gaseous PtF5⁺, cation of: platinum pentafluoride | ωB97M-V//ωB97X-D3(BJ) | spin degeneracy of the electronic ground state 3
ionizing collision of an electron with a free HOI molecule producing IO + H⁺ + 2e | PBE0-D3(BJ)//ωB97X-D3(BJ) (remark: not checked against measurements) | thermodynamic threshold energy at 0 K 17.60 eV
[La(H2O)9]³⁺(aq), tricapped trigonal prismatic, singlet | ωB97M-V/SMD//B3LYP-D4 with 12 explicit outer waters | mean sum of IAO partial charges on the outer water molecules 0.69 e
the reaction Cu(hfac)2* + H* → Cu(hfac)* + Hhfac* on Al-terminated θ-CuAl2(001), Hhfac: hexafluoroacetylacetone (enol), hfac: hexafluoroacetylacetonate | rev-vdW-DF2 (remark: this method puts whole depositions too far uphill) | reaction energy with each species adsorbed separately -0.64 eV
tetragonal (P42/nmc) Hf0.5Zr0.5O2, stress-free, one quasi-random Hf16Zr16O64 cell | r2SCAN meta-GGA (remark: the same calculation in r2SCAN+rVV10 missed its lab check; functionals disagree widely) | average low-frequency dielectric constant at constant strain 77.3 | smallest principal value of εr^S (static) 17.5 | intermediate principal value of the clamped static dielectric tensor 106.6 | highest principal component of the static clamped-strain permittivity 107.8
gas-phase reaction BH2I → BHI + H | CCSD(T)//PBE0-D3(BJ) (remark: not checked against measurements) | ΔH_diss(298 K) of the bond 431.7 kJ/mol
Ga/F co-substituted polar orthorhombic Hf0.5Zr0.5O2, Ga at 6.25% of the cation sublattice and F at 3.12% of the anion sublattice, stress-free, one quasi-random Hf15Zr15Ga2O62F2 cell | r²SCAN+rVV10 | mean Born dynamical charge of Ga 3.53 e | mean Born dynamical charge of Hf 5.21 e | mean Born dynamical charge of Zr 5.30 e | mean Born dynamical charge of O -2.60 e | mean Born dynamical charge of F -1.57 e
non-crystalline Si3N4 with surface concentrations [NH2] = 4.3 nm⁻² and [NH] = 4.3 nm⁻², etch step (*N)3Si(NH2) + H2O(g) → (*N)2Si(NH2)(OH) + *NH (H2O breaking the Si-N back bond), at the Si that starts bonded to N at 1.72, N at 1.75, N at 1.77 and N at 1.77 Å, whose 1.77 Å bond breaks, 1.16 nm² cell | RPBE//r²SCAN+rVV10 (remark: not checked against measurements; one patch of a glass that a learned potential made; one site of one small amorphous model; the surface is metastable, as it has a lower form) | adsorption energy E_ads before reaction (negative = exothermic) -0.19 eV | reaction energy from separated reactants to product at the most favorable site found -0.06 eV
Ru substituted at the Ta position in non-crystalline Ta50N32O18, mean over sites | r2SCAN meta-GGA (remark: a learned potential made the glass) | net Bader charge of Ru -0.06 e | volume enclosed by the zero-flux surfaces around Ru 15.9 Å3 | local moment on the Ru atom 0.0 μB | shortest interatomic distance from Ru 2.06 angstrom
gaseous HfCl⁻, triplet, anion of: hafnium monochloride | ωB97X-D3(BJ) | Hf-Cl internuclear distance 2.449 angstrom
reaction Ru(tmm)(CO)3* + O* → Ru(CH2C(CH)CH2)(CO)3* + OH* on Ru(0001), tmm: trimethylenemethane | rev-vdW-DF2 | C-H bond length in the transition state (breaking bond) 1.47 angstrom | forming H-O bond distance at the TS 1.30 angstrom | transition-state imaginary-mode wavenumber with immobile slab atoms, sign dropped 1571 cm^-1 | net Bader charge of the adsorbate at the transition state -1.74 e | zero-point energy contribution to the forward activation barrier -0.15 eV
AlN(10-10) with full NH2 coverage of the surface Al sites and full H coverage of the surface N sites (one per site), reaction N-H* + N-AlMe(OiPr)* → (N)2Al(OiPr)* + CH4 (later ligand exchange; following N-H* + AlMe2(OiPr) → N-AlMe(OiPr)* + CH4; the grafted Al is bonded to one N and one NH2 of the surface), 0.93 nm² cell | transition-state theory on r²SCAN+rVV10 (remark: this method missed its lab check on barriers; may be largely strain) | log10 of k in 1/s for the activated step at a temperature of 100 °C -7.3 | log10 of k in 1/s for the activated step at a temperature of 200 °C -3.0 | log10 of k in 1/s for the activated step at a temperature of 300 °C -0.3 | log10 of k in 1/s for the activated step at a temperature of 400 °C 1.6